PBEsol on HSE06 geometries predicts that the Ge–vacancy complex (Ge_{Si}–V_{O}) in α-quartz silicon(IV) oxide (charge +1, spin 1/2, about C1 symmetry, nucleus: O with 1 Si at 1.61 Å and 1 Ge at 1.75 Å, 1.75 Å from the atom with the most spin, the 3rd highest in isotropic coupling's size of 3 such) (remark: this charge is never the stable one) has an isotropic hyperfine interaction with the oxygen-17 nucleus of -35.7 MHz, an anisotropic part b of the ¹⁷O hyperfine interaction (A∥ = a_iso + 2b) of -22.3 MHz, an eQV_zz/h at the ¹⁷O nucleus of -5.80 MHz and a ∫(ρ↑ − ρ↓) dV over the atom's Voronoi cell of 0.131 electrons.
r2SCAN gives an ordered alloy with Bi substituting for 1 of 16 Si atoms in elemental silicon [Fd-3m, no. 227] (cell formula Si15Bi, SG F-43m, charge 0, tensile axis [111], other σij = 0) an elastic strain energy per atom under a tensile strain of 15% of 180.7 meV/atom, an elastic strain energy per atom under a tensile strain of 16% of 201.5 meV/atom, an elastic strain energy per atom under a tensile strain of 17.5% of 230.1 meV/atom and an elastic strain energy per atom under a tensile strain of 20% of 278.1 meV/atom.
optB88-vdW//rev-vdW-DF2 gives the surface reaction CO(ads) → C(ads) + O(ads) on Ru(10-15) with CO preadsorbed at a coverage of 8.9 nm⁻² (supercell area of 1.35 nm²) (remark: the same calculation in rev-vdW-DF2 missed its lab check on clean surfaces' barriers; the layer rearranges into a higher form than its reference, and a lower one may exist; the search may have missed a lower arrangement of the layer) an energy barrier for the surface reaction from the adsorbed initial state of 1.12 eV, a reverse activation energy relative to the separately adsorbed products of 0.99 eV and a transition-state destabilisation relative to the clean surface, both energies referenced to the gas (positive = less stable) of 0.75 eV.
LAK on r2SCAN geometries gives a Ga atom (bonded to 4 O; 3.70 Å from the defect) at interstitial H (charge -1; as H on metal; nearest metals Zn at 1.6 Å, Zn at 1.7 Å, Zn at 2.5 Å, Zn at 2.9 Å and Zn at 3.1 Å) in amorphous InGaZnO4 of low density (5.53 g/cm³) (remark: such values missed their lab check; a learned potential made the glass; usually not the lowest form at this charge; includes a lasting rearrangement of the glass; the sign means little, as η is near 1) a gallium-71 quadrupolar coupling C_Q of 7.4 MHz.
harmonic transition-state theory on optB88-vdW//rev-vdW-DF2 predicts that the dissociation step *Al(CH3)Cl → *AlCl + *CH3 on the (110) facet of W (remark: the same calculation in rev-vdW-DF2 missed its lab check on barriers; the barrier may be far too high, as the path may not begin at the reactant's lowest pose) has a log10 of the reverse rate coefficient in s⁻¹ per surface site at 300 °C, for unit coverages of the reacting species of 6.2.
PBEsol ΔSCF on r2SCAN+rVV10 geometries predicts that a surface O atom (bonded to 2 Ru; level with the surface's top heavy atom; one of 6 alike) of clean RuO2(110) has an EB(O 1s) (EF = 0, calibrated to one experimental line) of 528.88 eV and a XPS chemical shift of O 1s from the substrate component of -0.96 eV.
r2SCAN gives HfO2 with the monoclinic P21/c structure and dual cation substitution by In (6.25%) and Nb (6.25%) (unstressed, disorder represented by a single Hf28In2Nb2O64 quasirandom cell) (remark: not checked against measurements) a pseudocubic short-axis length of 5.110 Å, an intermediate-length cell edge in the pseudocubic setting of 5.178 Å and a longest pseudocubic lattice constant of 5.295 Å.
LDA predicts that layered hexagonal GaN co-doped with 8.33 cat% Mg and 4.17 cat% Nb, held flat (unstressed, disorder represented by a single Ga42Mg4Nb2N48 quasirandom cell) (remark: not checked against measurements) has an a-axis lattice parameter of 3.311 Å and a c lattice parameter of 4.630 Å.
rev-vdW-DF2//r2SCAN+rVV10 predicts that the reaction O-Hf(MeCp)2(OMe)* + H2O → O-Hf(MeCp)2(OH)* + MeOH (co-reactant's ligand exchange; following O-H* + Hf(MeCp)2Me(OMe) → O-Hf(MeCp)2(OMe)* + CH4; the grafted Hf is bonded to one O of the surface) on hydroxylated (-111) surface of monoclinic HfO2, bearing 2.3 terminal and 2.3 bridging OH groups per square nanometre (1.31 nm² supercell) (remark: not checked against measurements) has an adsorption energy before reaction (negative if bound) of -1.10 eV, an E(separated products) − E(separated reactants) of -0.01 eV, a reaction energy at the most stable site found, from separated reactants to separated products of -0.20 eV, an energy change from separated reactants to products still adsorbed on the surface of -0.48 eV and a desorption energy E_des (gaseous product) of 0.47 eV.
r2SCAN on r2SCAN+rVV10 geometries predicts that a free-standing (001) film of 2 cation layers cut from antipolar orthorhombic (Pbca) ZrO2 (indexed on a 10.1 × 5.3 × 5.1 Å cell, bare) (remark: not checked against measurements; the film left that phase as it relaxed, and what it became depends on the search) has a surface excess energy per unit area relative to the parent crystal, averaged over both sides of 1.336 J/m², a ΔE vs. bulk monoclinic (P21/c) of 1144.8 meV per cation and a magnitude of the vacuum-level step across the film of 0.00 eV.
optB88-vdW//rev-vdW-DF2 predicts that the reaction BHN(CH3)2* → N(CH3)2* + BH* on Mo(111) (remark: the same calculation in rev-vdW-DF2 missed its lab check) has an energy barrier for the surface reaction from the adsorbed initial state of 0.69 eV.
HSE06 on r2SCAN+rVV10 geometries predicts that TiO2 (anatase) (vanishing stress tensor) (remark: the same calculation in r2SCAN+rVV10 missed its lab check; these methods wrongly put other TiO2 phases below rutile) has an E_rel (rutile reference) of -91.3 meV per formula unit.
r2SCAN predicts that an amorphous HfO2 film with W(110) top and bottom electrodes (interface #2) (remark: one small model of the interface; the same calculation in HSE06 failed its lab check on electron barriers) has a hole barrier Φh (EF to oxide VBM) of 3.30 eV.
transition-state theory on HSE06-D3(BJ)//r2SCAN+rVV10 gives the reaction O-H* + Ru(tmm)(CO)3 → O-Ru(CO)3(tmm·H)* (Ru(tmm)(CO)3 = tricarbonyl(trimethylenemethane)ruthenium) at a full inhibitor layer of (dimethylamino)trimethylsilane (bound by SiMe3(NMe2) + H* → SiC3H9* + C2H7N; 2.0 per nm²) on OH- and NH-terminated β-Si3N4(0001) (6.0 OH/nm², 6.0 NH/nm²) (in-plane cell area 1.50 nm², pressure of the gas 10 Pa) (remark: not checked against measurements; no saddle was found; the product can fall back, so it assumes a further step that takes 1 s; the products lie above the transition state; the slab has a lower form; with estimated vibrations) a log10(r_net / s⁻¹) per site at 150 °C, competing reactions neglected of -36.4, a log10(r_net / s⁻¹) per site at 250 °C, competing reactions neglected of -32.2 and a log10(r_net / s⁻¹) per site at 350 °C, competing reactions neglected of -29.3.
r2SCAN gives an O atom (neighbours In at 2.11 Å (which has 5 O), In at 2.19 Å (6 O), In at 2.31 Å (6 O), In at 2.37 Å (4 O); 3.1 Å from the defect) at an O vacancy (charge +1; the missing O was bonded to 4 In; nearest metals In at 2.0 Å, In at 2.3 Å, In at 2.4 Å, In at 2.8 Å and In at 4.0 Å) in amorphous In2O3 (remark: not checked against measurements; a learned potential made the glass; it may ionize in a larger cell; this form is never the stable one in HSE06) an isotropic component of the ¹⁷O hyperfine tensor of -69.0 MHz, a smallest-magnitude ¹⁷O A-tensor principal component of -53.0 MHz, an oxygen-17 principal hyperfine parameter A of intermediate magnitude of -54.0 MHz and a principal value of A(¹⁷O) with the largest magnitude of -99.0 MHz.
r2SCAN predicts that a suspended (110)-oriented film, 0.7 nm in thickness, of elemental tantalum [Im-3m, no. 229] (thickness: 3 atomic layers, adsorbate: Cl (ordered, top side only), coverage: 6.5 atoms/nm²) (remark: this method missed its lab check on elements' work functions) has an average work function of the top and bottom surfaces of 4.49 eV.
B2GP-PLYP-D3(BJ)//ωB97X-D3(BJ) predicts that the Ru(PF3)2 + H channel of gas-phase RuH(PF3)2 dissociation (remark: not checked against measurements; a ground state's spin is unsure) has a bond dissociation energy at 0 K of 2.82 eV.
ωB97M-V//r2SCAN+rVV10 predicts that the reaction Ga(OiPr)2* + F* + iPrOH(g) → Ga(OiPr)3* + HF(g) at a top Ga atom (originally bonded to 3 F and 2 O) on fluorinated β-Ga2O3(010), with 11.6 F per nm² (1.37 nm² cell) (remark: not checked against measurements; a state may be metastable; the surface is metastable, as it has a lower form) has a ΔE_uptake of the ligand of 0.43 eV.
r2SCAN+rVV10 predicts that pseudomorphic Co on Pd(111) (remark: this method missed its lab check on wetting; the program warned about an electronic state; the slab's magnetism may be an artefact; the reference is hcp Co, though this method puts fcc lower) has a wetting energy per atom for monolayer 1 (relative to unstrained bulk metal, negative if wetting is favorable) of 0.43 eV, an incremental formation energy per atom of layer 2 vs. unstrained bulk metal of 0.06 eV and a change in surface energy on adding the first monolayer, relative to the bulk metal of 1.05 J/m².